Simulation summary

[r2SCAN+rVV10] one Mo atom on suspended single-layer 1T-PtS2 with a closest-spaced pair of V_S, one per face (remark: not checked against measurements; the empty opening is metastable; assumes that the spin changes freely; leaving the opening costs more; a lower state that displaces an atom of the sheet isn't counted): barrier to pass through the sheet from its deepest site = 1.30 eV